Simulation summary

compound  space group  method  largest lasting moment of a d shell in the paramagnet [μB]  largest instantaneous moment of a d shell [μB]  mass enhancement of the quasiparticles
HfZrTi2N2  Pm  PBEsol+DMFT  0.081  1.524  1.108
Hf2ZrNbN4  P4mm, #99  PBEsol+DMFT  0.120  1.603  1.057